First-principles data

1,2,4-triazole adsorbed on bare Cu(111), molecularly adsorbed at 1.14 per nm²; rev-vdW-DF2; shortest bond from adsorbate N to surface Cu: 2.04 Å